| crystal | functional | remark | single-path hopping rate in the most favorable direction at 25 °C [s⁻¹] | single-path hopping rate in the most favorable direction at 100 °C [s⁻¹] | single-path hopping rate in the most favorable direction at 250 °C [s⁻¹] | single-path hopping rate in the most favorable direction at 400 °C [s⁻¹] |
|---|---|---|---|---|---|---|
| single Pd atom adsorbed on monolayer WSe2 | transition-state theory on rev-vdW-DF2 with r2SCAN+rVV10's prefactor | the same calculation in r2SCAN+rVV10 missed its lab check on barriers | 5.1e+07 | 5.1e+08 | 7e+09 | 3e+10 |